Simulation summary

When the N–Mg complex (N_O–Mg_Al) in alpha-Al₂O₃ (charge 0, spin 1, about C1 symmetry, nucleus: O with 4 Al at 1.85 to 2.01 Å, 2.63 Å from the atom with the most spin) is calculated with HSE06, the p contribution to the site's PAW-sphere spin magnetisation is 0.040 electrons.

When the etch step (*Ge)SiHF2 → *GeH + SiF2(g) (SiF2 leaving) on (111)-oriented germanium in which every top surface atom carries one H atom (1.25 nm² supercell) is calculated with r²SCAN+rVV10, the change Δp in the outward component of the cell's electric dipole moment from the starting surface to the activated complex is -0.21 e Å, the TS Hirshfeld charge (reacting Ge atom) is 0.08 e, the TS Hirshfeld charge (reacting Si atom) is 0.31 e, the TS Hirshfeld charge (reacting H atom) is -0.08 e and the outward dipole difference per cell, μ_final − μ_initial, between the surfaces after and before the step, with any gaseous product desorbed is 0.14 e Å.

When a Cl atom (in ClMoO2; bonded to Mo) of reacted MoO2Cl2 (split into ClMoO2 (on O and Zr) and Cl (on Zr)) on pristine monoclinic ZrO₂(001) (adsorbed at an areal density of 0.93/nm²) is calculated with HSE06 ΔSCF on r²SCAN+rVV10 geometries (remark: its lab check passed, but had no case like this; the surface is metastable, as it has a lower form; other products may be lower), the binding energy Eb of the chlorine 2p3/2 level with respect to the vacuum level of the surface without adsorbates (calibrated to one measured line) is 204.91 eV.

We ran PBEsol on P_Sc substitutional defect at the coincidence-site interface of Al₃Sc(111) and TiN(111), the latter N-terminated (0.87 nm² of interface per solute atom, surface cell ratio 1:4, relative rotation 0°, residual TiN strain -3.4% / -3.4%) (remark: not checked against measurements; an idealized interface, with no sites tried inside the TiN) and found that its energy of the solute at its most stable segregation site minus that on a substitutional site in bulk Al₃Sc is -0.77 eV.

When the C11b MoSi2(110) / 7 atomic planes of N-terminated rock-salt TaN(111) / C11b MoSi2(110) junction (listed from the bottom up, matched at 3:7:3 surface cells, strained by up to 3.3%, each crystal's close-packed rows turned from the last one's by 19° then 19°) is calculated with PBEsol (remark: the same calculation in r2SCAN missed its lab check; an idealized interface; a layer is distorted or partly rebuilt; this functional has a lower form; counted to the lower form of the bare face), the Wad of the TaN on the lower MoSi₂ is 1.43 J/m^2 and the work of adhesion between the TaN and the upper MoSi₂ is 1.32 J/m^2.

When the intermediate in the aqueous oxidation of the Si-Sb bond of SiH2(OH)-SbH2 (a cluster model of antimony-doped silicon) by H2O2 with HCl (3 further explicit waters, etchant at 1 mol/L, its parts already together, multistep oxidation; at this point: adduct) is calculated with ωB97M-V/SMD//B3LYP-D4, the Wiberg bond order between the central Si and the leaving Sb is 0.97, the intrinsic atomic orbital partial charge on the central silicon atom is 0.81 e and the IAO charge on the leaving Sb is 0.21 e.

We ran r2SCAN on an O atom (bonded to 2 In and 1 Ga; 3.39 Å from the defect) at an O vacancy with one H 4.4 Å away (charge +1; as H on metal; the missing O was bonded to 1 In and 2 Ga; the metals nearest to the vacant site are Ga at 2.1 Å, Ga at 2.5 Å, In at 2.7 Å, In at 3.1 Å and Ga at 3.2 Å) in amorphous In-Ga oxide (In:Ga = 2:1) (remark: not checked against measurements; a learned potential made the glass; without the cell's charged background, about 0.2 eV higher per unit of positive charge; with the core hole its sign may differ) and found that its initial-state O 1s binding energy relative to the average for oxygen in the defect-free film is -0.20 eV and its O 1s BE shift (initial state only, same atom, defective minus pristine) is -0.01 eV.

When the reaction O-Al(OH)(OiPr)* + H2O → O-Al(OH)2* + iPrOH (co-reactant's ligand exchange; following O-H* + AlMe2(OiPr) → O-AlMe(OiPr)* + CH4 and then O-AlMe(OiPr)* + H2O → O-Al(OH)(OiPr)* + CH4; the grafted Al is bonded to one O and one OH of the surface) on α-cristobalite SiO2(101) with 4.9 single silanols per nm² (1.63 nm² cell) is calculated with RPBE//r²SCAN+rVV10 (remark: r2SCAN+rVV10 missed its lab check on barriers), the activation energy from the adsorbed state is 0.25 eV, the transition-state energy relative to the separated reactants is -0.35 eV, the reverse barrier from the adsorbed products is 0.17 eV and the overall barrier Eb (biggest climb from any state to a downstream state, up to and including desorption) is 0.41 eV.

When a vacuum-separated HfO₂ (1̄01) slab containing 8 cation layers and constructed from the monoclinic structure (space group P21/c) (HCl adsorbed on both faces, 3 per 35 Å² on each) is calculated with r²SCAN+rVV10 (remark: not checked against measurements), the mean Bader charge on ClH at the surface with no bonds to cations is 0.00 e and the average M–OH bond length for surface OH coordinated to 2 cations is 2.12 angstrom.

When an O atom (in Cl2MoO2; bonded to Mo, and to Si of the surface) of reacted MoO2Cl2 (turned into Cl3MoO2 (with Cl from the slab, on Si)) on Si₀.₅Ge₀.₅(100)-(2×1) slab whose dimer atoms each carry one Cl (adsorbed at an areal density of 0.82/nm²) is calculated with PBEsol ΔSCF on r²SCAN+rVV10 geometries (remark: not checked against measurements; one random arrangement of the alloy; other products may be lower; less sure, as electrons probably drifted into a level that the hole pulls down), the O 1s binding energy shift relative to O bonded to Mo in gas-phase MoO₂Cl₂ is -1.74 eV.

We ran ωB97M(2) with measured sublimation enthalpies and rev-vdW-DF2's formation energy of the solid on the reaction Ni(iPr-dad)2(g) + 1/2 [Al(N(CH3)2)3]2(g) → NiAl(s) + 2 iPr-dad(g) + 3/2 HN(CH3)2(g) + 3/2 CH3NCH2(g) (iPr-dad: 1,4-diisopropyl-1,4-diazabutadiene) (remark: the same calculation in ωB97M-V missed its lab check) and found that its heat of reaction at 298 K (ΔH) is 2.87 eV.

We ran HSE06 on a Si dangling bond (backed by two Si and one Ge) with added OH near the interface of SiO2 on Si0.5Ge0.5(001) strained to Si (0.8 Å into the Si0.5Ge0.5 from interface 2) (remark: one site in one model; its depth differs with its charge) and found that its total spin magnetic moment (q = 0) is 0.00 Bohr magnetons.

We ran r²SCAN with HSE06 band edges on Cd replacing Be in bromellite (BeO) (remark: a charge may not be stable; such peaks were too low in GaN) and found that its emission peak energy for radiative hole capture in charge state -1 is 6.81 eV.

We ran r2SCAN on an O atom (bonded to 3 Ga; 3.69 Å from the defect) at an O vacancy (charge 0; the missing O was bonded to 2 Ga and 1 Zn; nearest metals Ga at 1.5 Å, Ga at 1.6 Å, Zn at 2.7 Å, Ga at 3.0 Å and Ga at 3.5 Å) in non-crystalline In–Ga–Zn oxide with [In]:[Ga]:[Zn] = 1:4:1 (remark: not checked against measurements; a learned potential made the glass; with the core hole its sign may differ) and found that its initial-state O 1s binding energy relative to the average for oxygen in the defect-free film is 0.68 eV and its O 1s BE shift (initial state only, same atom, defective minus pristine) is -0.03 eV.

We ran RPBE on r²SCAN+rVV10 geometries on a PbZr₀.₅Ti₀.₅O₃(001) thin-film capacitor (polar tetragonal P4mm phase) with Ni-terminated NiAl(001) electrodes at zero bias (short circuit) (16 cation planes thick, ending in (Zr,Ti)O2 below and PbO above, ordered alloy, CsCl-type NiAl strained to fit the film, abrupt single-domain model) (remark: not checked against measurements) and found that its energy per unit area for upward polarization relative to downward is -1.28 J/m^2.

When Ag replacing Y in YAG (Al₅Y₃O₁₂) (Ia3̄d) is calculated with r2SCAN (remark: the spin is unsure), the number of unpaired electrons in the +2 charge state is 2, the number of unpaired electrons in the -1 charge state is 1, the number of unpaired electrons in the -2 charge state is 0.0, the m_loc(Ag), q = +2, PAW-sphere projection is 0.23 Bohr magnetons and the m_loc(Ag), q = -1, PAW-sphere projection is 0.43 Bohr magnetons.

We ran harmonic transition-state theory on r²SCAN+rVV10//rev-vdW-DF2 on the reaction CH2CH2I* → CH2CHI* + H* on Pt(111) (remark: the same calculation in rev-vdW-DF2 missed its lab check on barriers) and found that its log10 k_fwd (s⁻¹) at 200 °C is 4.2, its log10 k_fwd (s⁻¹) at 300 °C is 5.7, its log10 k_fwd (s⁻¹) at 400 °C is 6.8 and its base-10 logarithm of the per-site reverse rate constant in s⁻¹ at 300 °C and unit coverages is 1.6.

When the aqueous cleavage of the In-As bond of In(OH)2(H2O)-AsH2 (a cluster model of InAs) by acid hydrolysis with H3O⁺ (3 further explicit waters, etchant at 1 mol/L, hydrolysis) is calculated with DLPNO-CCSD(T)/CBS//B3LYP-D4 plus ωB97M-V/SMD solvation (remark: this method missed its lab check; the change with temperature is unreliable; the metal has fewer neighbors than in many solids, so may react far more easily than its film; the metal may hold too few waters; ωB97M-V's barriers on metals are below measured ones), the log₁₀(k_TST/s⁻¹) per bond (80 °C, [etchant] = 1 M) is -3.0 and the log₁₀(k_TST/s⁻¹) per bond (160 °C, [etchant] = 1 M) is 0.0.

We ran DD-PBE0 on HSE06 geometries on B on Si's site next to Hf on Si's site in beta-Si3N4 (P63/m) (charge 0, spin 1/2, about Cs symmetry, nucleus: Si with 4 N at 1.73 to 1.76 Å, 3.2 Å from the atom with the most spin, mean of 2 alike) (remark: the isotropic part lacks core polarization) and found that its ²⁹Si Fermi contact term is 4.85 MHz and its ²⁹Si dipolar hyperfine coupling T (A∥ = a_iso + 2T) is -0.60 MHz.

We ran r²SCAN on HSE06 geometries on the Y–Y complex (Y_Hf–Y_Hf) in hafnon (HfSiO₄) (charge 0, spin 1, about C2h symmetry, nucleus: O with 1 Si at 1.59 Å, 1 Hf at 2.10 Å and 1 Y at 2.36 Å, 2.49 Å from the atom with the most spin, mean of 2 alike) and found that its ¹⁷O nuclear quadrupole coupling e²Qq/h is -2.83 MHz and its atomic spin population (Voronoi partitioning) is 0.032 electrons.

When the reaction As4(g) → As4* (adsorption of a growth species) on clean InP(110) slab (1.47 nm² surface cell) is calculated with HSE06-D3(BJ)//r²SCAN+rVV10 (remark: not checked against measurements), the E_adsorption (negative means bound) is -1.23 eV.

When the reaction Si2H6* → 2 SiH3* on Ni-terminated δ-Ni2Si(100) (axes b < a < c) precovered with 13.4 Si per nm² (1.05 nm² surface supercell) is calculated with RPBE//rev-vdW-DF2, the TS energy vs. gas-phase reactant is 1.44 eV.

When the reaction cyclo[C(CH2CH3)(SiH2)CHCHCHCH]* → (EtCp)* + SiH2* on Co/Si-terminated CoSi2(110) is calculated with harmonic transition-state theory on rev-vdW-DF2 (remark: this method missed its lab check on barriers), the log10 k_fwd (s⁻¹) at 200 °C is 6.6, the log10 k_fwd (s⁻¹) at 300 °C is 8.0, the log10 k_fwd (s⁻¹) at 400 °C is 9.0 and the base-10 logarithm of the per-site reverse rate constant in s⁻¹ at 300 °C and unit coverages is 6.1.

We ran optB86b-vdW on r²SCAN geometries on Ni on Rh's site in RhSi (Pnma) (remark: not checked against measurements) and found that its solution energy of Ni relative to bulk Ni and bulk Rh is 0.66 eV.

We ran r2SCAN on the 102 O atoms in non-crystalline In–Ga–Zn oxide with [In]:[Ga]:[Zn] = 4:1:1 (melt-quench model no. 6, without defects) (remark: not checked against measurements; a learned potential made the glass) and found that its mean initial-state 1s binding energy of the 13 O atoms bound to 2 In and 1 Ga minus that of all O atoms is -0.11 eV, its avg. O 1s ΔBE vs. overall mean (initial state, 5 sites bonded to 2 In + 1 Ga + 1 Zn) is 0.21 eV, its mean initial-state 1s binding energy of the 4 O atoms bound to 2 In and 1 Zn minus that of all O atoms is -0.40 eV, its average initial-state O 1s binding energy shift of the 12 atoms coordinated by 3 In, relative to the average over all O atoms is -0.43 eV, its mean initial-state 1s binding energy of the 11 O atoms bound to 3 In and 1 Ga minus that of all O atoms is 0.26 eV and its mean initial-state 1s binding energy of the 16 O atoms bound to 3 In and 1 Zn minus that of all O atoms is 0.09 eV.

When the Σ7 (321)[-111] symmetric tilt grain boundary in fcc Al (pulled along its normal at 0 K with the lateral lattice held, 52-site bicrystal 4.9 Å across at its narrowest with boundaries 14 Å apart, 450 eV cutoff, strain counted from the clean bicrystal's length, tension positive) is calculated with r2SCAN (remark: not fully relaxed), the stress along the loading direction at 21% strain is 6.0 GPa and the stress along the loading direction at 24% strain is 6.3 GPa.

We ran r2SCAN on an O atom (bonded to 1 In and 3 Zn; 3.42 Å from the defect) at an O vacancy with one H 3.4 Å away (charge -1; as H on metal; the missing O was bonded to 4 Zn; the metals nearest to the vacant site are In at 1.8 Å, Zn at 1.9 Å, Zn at 1.9 Å, Zn at 2.7 Å and Zn at 3.1 Å) in amorphous indium zinc oxide with an atomic In:Zn ratio of 1:3 (remark: such values missed their lab check; a learned potential made the glass; it may ionize in a larger cell; metals trap two of the electrons, and in HSE06 such forms are almost never as stable as charge +1) and found that its electric quadrupole coupling constant C_Q of the O-17 nucleus is -1.97 MHz and its ηQ is 0.23.

We ran harmonic transition-state theory on rev-vdW-DF2 on NH₃* decomposition to NH₂* and H* on the (211) face of rhodium carrying 1.7 acetylacetonate groups per square nanometer (1.78 nm² cell, acac: acetylacetonate) (remark: this method missed its lab check on clean surfaces' barriers; any barrier to entering the layer is left out) and found that its log10 of the reactive sticking coefficient at 300 °C, neglecting site blocking by the layer is -0.4.

We ran r²SCAN-D4/SMD//B3LYP-D4 on the aqueous cleavage of the Si-Si bond of SiF3-SiH2F (a cluster model of silicon) by OH⁻ (3 further explicit waters, etchant at 1 mol/L, an alternative to the lowest path found, associative path) (remark: this method missed its lab check; rough, as a constrained structure stands in for a saddle) and found that its maximum Gibbs energy rise from the reactants or any minimum to a later transition state at 25 °C is 84.3 kJ/mol.

When the F–F complex (F_O–F_O) in ZrHfO₄ (Pc) (polar orthorhombic phase, Hf and Zr in alternate (001) planes, charge -1, spin 1/2, on the O site with 1 Hf and 2 Zr at a mean 2.11 Å and the O site with 1 Hf and 2 Zr at a mean 2.11 Å, about C1 symmetry, nucleus: F with 1 Hf at 2.11 Å and 2 Zr at 2.14 to 2.32 Å, part of the defect, 2.32 Å from the atom with the most spin) is calculated with HSE06 (remark: this charge is never the stable one), the atomic spin population (Voronoi partitioning) is 0.046 electrons and the p contribution to the site's PAW-sphere spin magnetisation is 0.005 electrons.

When the reaction CHOH* → COH* + H* on Mo/Si-terminated tetragonal MoSi2(110) is calculated with rev-vdW-DF2 (remark: not checked against measurements), the reaction energy at infinite separation of the adsorbed species is -0.38 eV.

We ran HSE06 on B at an interstitial site in Te-I (remark: an unsure finite-size correction; a lower state may be missing; spin-orbit coupling matters here, and is left out; a charge may not be stable; this method missed its lab check) and found that its charge-state transition level (+1/0) under the CBM is 0.33 eV and its charge-state transition level (0/-1) under the CBM is 0.18 eV.